Simulation summary

- Al7BN8 (space group Cm), Fe dopant on an Al site (FeAl), chemically ordered alloy, 4b site, 4 N neighbors, mean bond length 1.90 Å: r2SCAN meta-GGA (remark: this charge state isn't settled) closest iron–nitrogen distance, charge state +2 1.75 angstrom, Fe dopant offset from the lattice site at q = +2 0.11 angstrom